HISS predicts that the barium-tantalum pair (Ba_Hf–Ta_Hf) in monoclinic hafnium oxide (net spin 1 μB at charge -2 and 2 μB at charge -3) (remark: the spin is unsure; the pair isn't bound at some charges; such barriers missed their lab check, and real ones can be far lower) has a classical barrier for electron capture at charge state -2 (configuration-coordinate diagram) of 0.12 eV and a Marcus barrier for conduction-band electron capture by the -2 charge state of 0.12 eV.
r²SCAN predicts that an In atom (neighbours O at 2.08, 2.15, 2.19, 2.42 and 2.61 Å; H at 1.75 Å; nearest metal Ga at 2.99 Å; 1.75 Å from the defect) at interstitial H (charge -1; as H on metal; nearest metals In at 1.7 Å, Ga at 1.8 Å, Ga at 2.5 Å, Zn at 3.1 Å and Ga at 3.4 Å) in amorphous In-Ga-Zn oxide (In:Ga:Zn = 1:2:1) (remark: not checked against measurements; a learned potential made the glass; usually not the lowest form at this charge; includes a lasting rearrangement of the glass; without the cell's charged background, about 0.2 eV higher per unit of positive charge; with the core hole its sign may differ) has an initial-state In 1s core-level binding energy shift relative to the In average in the defect-free film of 0.58 eV and an initial-state In 1s core-level shift (CLS) from the same atom's binding energy in the pristine structure of 0.12 eV.
r²SCAN gives interstitial hydrogen in amorphous indium magnesium zinc oxide (In:Mg:Zn = 3:1:2) (charge +1, as a hydroxyl whose O is bonded to In at 2.20 Å, In at 2.23 Å, In at 2.54 Å, with the next O 1.92 Å from H) (remark: a learned potential made the glass; this method's wavenumbers just missed their lab check) a harmonic vibrational frequency of the O-H stretch of 3304 1/cm, a d(O–H) of 0.989 Å and a H Bader charge of 0.61 e.
HISS predicts that zinc on the yttrium site (Zn_Y) in cubic yttrium oxide [Ia-3, cubic] (on the Y site with 6 O neighbours at a mean 2.28 Å, net spin 1 μB at charge -2 and 0 μB at charge -3) (remark: it has rearranged away from the named sites; one charge is never the lowest (negative U)) has a generalized coordinate change ΔQ, charge states -2/-3 of 3.71 amu^½ Å and a maximum displacement of any atom between the q = -2 and q = -3 geometries of 0.57 Å.
LAK on r2SCAN geometries gives an O atom (bonded to 2 In and 1 Zn; 3.69 Å from the defect) at interstitial H (charge -1; as a hydroxyl; nearest metals In at 2.5 Å, In at 2.7 Å, In at 2.8 Å, In at 3.2 Å and In at 3.3 Å) in amorphous oxide with a metal composition of In:Ga:Zn = 4:1:1 (remark: such values missed their lab check; a learned potential made the glass; metals trap two of the electrons, and in HSE06 such forms are almost never as stable as charge +1; includes a lasting rearrangement of the glass; the sign means little, as η is near 1) a ¹⁷O C_Q of -4.42 MHz.
r²SCAN predicts that a self-supporting film (orientation (110), thickness 2.97 nm) of OsAl [Pm-3m, cubic] (14 atomic layers) has a N(EF) of 0.682 states/(eV atom).
HSE06 on r2SCAN geometries gives an O atom (bonded to 3 Ga; 2.78 Å from the defect) at interstitial H (charge -1; as H on metal; nearest metals Ga at 1.6 Å, Ga at 1.8 Å, Ga at 2.8 Å, Ga at 2.9 Å and Ga at 3.0 Å) in Ga2O3 in the amorphous phase (remark: such values missed their lab check; a learned potential made the glass; usually not the lowest form at this charge) a ¹⁷O C_Q of 5.96 MHz.
r2SCAN-D4/SMD//B3LYP-D4 predicts that the oxidation of the Ge-Ge bond in the GeH(GeH3)2-GeH3 cluster (a model for germanium) by H2O2 in the presence of HCl in aqueous medium (3 further explicit waters, etchant at 1 mol/L, its parts already together, one-step oxidation) (remark: this method missed its lab check; the change with temperature is unreliable; ωB97M-V's barriers for Ge and SiGe are far above those from measured etch rates) has a log10 k (Eyring, per bond, k in s⁻¹, 80 °C, 1 M preassociated etchant) of -2.7.